Compound  Symmetry  Theory  Remark  Excess enthalpy over a mechanical mixture of Immm Ra2SrS3 and Immm Ra2SrSe3 [meV atom⁻¹]
Ra4Sr2Se3S3  #5  HSE12  doubtful: it includes the strain energy of another functional's geometry  6.965